Crystal  Symmetry  System  Theory  Remark  Result
wurtzite SiGe  P63mc  -  DFT (PBE)  -  E_f 0.0 eV atom⁻¹
TaNbSb2  Pc  -  DFT (PBEsol)  doubtful  polycrystalline shear modulus in the Voigt-Reuss-Hill approximation 63.13 GPa; Hill Young's modulus E_H 165.1 GPa; isotropic Poisson ratio (VRH) 0.308; polycrystalline P-wave velocity 4.676 km/s; transverse sound velocity v_t of the polycrystalline aggregate 2.465 km/s; Debye temperature derived from elastic moduli 299.0 K
LiBaLaTeO6  F-43m  at 8 GPa  DFT (r2SCAN)  doubtful  conduction-band effective mass 2.26 m₀
OsZr  Pm-3m  -  DFT (PBEsol)  -  density of electronic states g(E) within roughly 0.2 eV on either side of the Fermi level 0.239 states/eV per atom
NiCoLi2O4  C2/m  -  MACE-MPA-0 (machine-learned potential)  -  energy difference with respect to the Imma (form 1) structure -0.880 meV per atom
Pb2HfRuO6  I4/m  -  MACE-MPA-0 (machine-learned potential)  -  volume per atom 13 Å³/atom
Ni4PtFeMn2  Pmm2  -  PET-OMat-S (machine-learned potential)  -  incompressibility 132 GPa
Zn6Cd2S6TeSe  Pm  -  HSE06@PBE  -  calculated minimum direct band gap 1.504 eV
MnGaS2I  P2/m  -  PET-OMat-S (machine-learned potential)  -  volume per atom 25 Å³/atom
PbB2GeO6  R-3  -  MACE-MPA-0 (machine-learned potential)  -  polycrystalline shear modulus in the Voigt-Reuss-Hill approximation 54.04 GPa; Hill Young's modulus E_H 140.9 GPa; C11 263.8 GPa; C12 77.98 GPa; C13 83.24 GPa; C33 126.9 GPa
TiHfGe2  Amm2  (001) in-plane biaxial strain of +2%  DFT (PBE)  -  calculated bandgap 0.0 eV
CaIn2Si2  P4mm  +3% biaxial strain in the (001) plane  DFT (PBEsol)  -  length of lattice vector a 4.480 Å; unit-cell parameter c 7.014 Å; crystal density 3.845 g/cm³; average nearest-neighbor distance ⟨d_NN⟩ 2.790 Å; min. Si–1NN distance 2.705 Å; longest Si–X distance (X = first-shell neighbor) 3.250 Å
SnBr4  P-43m  -  HSE06@PBE  -  calculated minimum direct band gap 3.071 eV
VTiNb2O8  Cm  -  DFT (r2SCAN)  -  density of electronic states g(E) within roughly 0.4 eV on either side of the Fermi level 0.287 states/eV per atom; spin polarisation of the electronic states near the Fermi level 49.57 %; maximum spin magnetic moment on a single atom 1.386 Bohr magnetons
Mo3TaTi2  Cmmm  (001) in-plane biaxial strain of -2%  EAM (force field)  -  volume per atom 16 Å³/atom
ReMo3S8  P-6m2  -  DFT (LDA)  doubtful: it includes the strain energy of another functional's geometry  E_f -0.9 eV atom⁻¹